Calculated properties

When defect complex V_O + 2 F near the heterointerface of an amorphous HfO₂ film on amorphous InGaZn₄O₇ (at a depth of 6.7 Å in amorphous InGaZn₄O₇ from interface 1) is calculated with HSE (remark: one site in one model; a lower structure may be missing; a nearby site is lower; a lower state of another sort isn't counted; not checked against measurements), the binding energy (positive if bound) relative to 2 separate atoms of interstitial F 6.1 Å into the amorphous InGaZn4O7 (Fermi level at the VBM of amorphous InGaZn4O7) is 1.16 eV, the binding energy (positive if bound) relative to 2 separate atoms of interstitial F 6.1 Å into the amorphous InGaZn4O7 (Fermi level at mid-gap of amorphous InGaZn4O7) is 1.16 eV and the binding energy (positive if bound) relative to 2 separate atoms of interstitial F 6.1 Å into the amorphous InGaZn4O7 (Fermi level at the CBM of amorphous InGaZn4O7) is 1.16 eV.